Calculations on a neutral P interstitial in KNa2P (space group Pmmn) (32-atom cell) with r²SCAN yield a total spin moment per cell of 1 Bohr magnetons and a largest atomic spin magnetic moment of 0.203 Bohr magnetons. Calculations on a neutral Xe interstitial in RaMnTeO6 (space group P312) (27-atom cell) with r²SCAN yield a total spin moment per cell of 9 Bohr magnetons and a largest atomic spin magnetic moment of 2.601 Bohr magnetons.